Calculated properties

When Co-site Sb (SbCo) in CoSi$_2$ (space group Fm-3m, #225) is calculated with r2SCAN meta-GGA (remark: not checked against measurements), the formation energy relative to the most stable Sb site in the extreme Co-rich limit, where a native defect has zero formation energy is 1.89 eV, the formation energy relative to the most stable Sb site in the extreme Si-rich limit, where a native defect has zero formation energy is 0.48 eV and the ΔE$_f$ relative to the most stable Sb site (midpoint chemical potentials) is 1.18 eV.